Ta4V2Si5 (space group C2/c) by DFT (PBEsol) → density of states within about 0.4 eV of the Fermi energy 0.544 states/eV per atom
PuZn2 (space group Fd-3m) by r2SCAN+SOC → density of states within about 0.4 eV of the Fermi energy 1.198 states/eV per atom, largest atomic spin magnetic moment 5.118 Bohr magnetons, maximum absolute m_orb over all atomic sites 1.552 Bohr magnetons
TaPd3(100) slab (space group Pmmn), 9.1 Å thick layer by hybrid DFT (HSE06) (remark: doubtful: it includes the strain energy of another functional's geometry) → γ_surf 1.89 J/m²
Ir2AgZn9 (space group P4/mmm), Ni substituting for Zn (site 1 of 4), 1 in 36 by DFT (PBEsol) → density of states within about 0.4 eV of the Fermi energy 0.308 states/eV per atom
Rb3LaCl6 (space group R-3), Vac_Rb⁰ (site 1 of 2), 30 atoms per supercell, pure elements as reference by DFT (PBEsol) → formation energy E_f 5.30 eV
WSSe (space group P-6m2), Mo_W (next to 6 S), on 1 of 8 sublattice sites by DFT-LDA (remark: doubtful: it includes the strain energy of another functional's geometry) → substitution energy -0.26 eV
Cs2PbCd2Se4 (space group C2/m) by DFT (PBEsol) → computed energy band gap 1.41 eV
RuSn2(100) slab (space group I4/mcm), 6.4 Å thick layer by PBEsol+DMFT → highest long-lived on-site d-electron moment in the paramagnetic (PM) phase 0.080 Bohr magnetons, largest unscreened (instantaneous) d-shell local moment 1.437 Bohr magnetons